DFT results

GGA-PBEsol run on monoclinic Sn₂GeSiO₈ [P2/m], under biaxial strain of -1% in the (001) plane (remark: without LO-TO splitting) finished: maximum zone-center phonon frequency (no LO-TO splitting) = 842 cm⁻¹
MACE-MPA-0 (machine-learned potential) run on orthorhombic KLaZr₂O₆ (potassium lanthanum zirconium oxide) [Pmm2] finished: Hill-averaged shear modulus G_H = 61.91 GPa, isotropic Young's modulus in the Voigt–Reuss–Hill (VRH) scheme = 160.5 GPa